PBEsol on rescaled r²SCAN geometries predicts that F trapped at a vacancy of Ru in ruthenium monoaluminide (Pm-3m) (F coordinated by 2 Al and 2 Ru) (remark: not checked against measurements) has a ZPE-uncorrected E_bind(F_i–vacancy) with attraction taken as positive of 3.13 eV and a trapping energy of interstitial fluorine at the vacancy (positive if trapping is favourable, including r2SCAN zero-point energy) of 3.15 eV.
RPBE on rescaled r²SCAN geometries predicts that F trapped at a vacancy of Ni in Ni2Si (Pnma) (the lowest of the inequivalent Ni sites, F next to 1 Si) (remark: not checked against measurements) has a ZPE-uncorrected E_bind(F_i–vacancy) with attraction taken as positive of 1.90 eV and a trapping energy of interstitial fluorine at the vacancy (positive if trapping is favourable, including r2SCAN zero-point energy) of 1.91 eV.
r²SCAN+rVV10 on rescaled r²SCAN geometries gives F trapped at a vacancy in wolfram (Im-3m) (F at a site neighboring 5 W) (remark: not checked against measurements) a ZPE-uncorrected E_bind(F_i–vacancy) with attraction taken as positive of 4.30 eV and a trapping energy of interstitial fluorine at the vacancy (positive if trapping is favourable, including r2SCAN zero-point energy) of 4.36 eV.
r2SCAN gives F trapped at a vacancy of Si in dipalladium silicide (P-62m) (the lowest of the inequivalent Si sites, F next to 1 Si, host Si displaced off the lattice sites) (remark: not checked against measurements) a ZPE-uncorrected E_bind(F_i–vacancy) with attraction taken as positive of 0.70 eV and an E_bind(F_i–vacancy) incl. ZPE (attraction positive) of 0.70 eV.
r²SCAN+rVV10 on rescaled r²SCAN geometries predicts that F trapped at a vacancy of Al in gold dialuminide (Fm-3m) (F at a site neighboring 1 Al) (remark: not checked against measurements; it has a very soft mode at the vacancy, so its vibrations are rough) has a trapping energy of interstitial fluorine at the vacancy (positive if trapping is favourable, including r2SCAN zero-point energy) of 0.86 eV.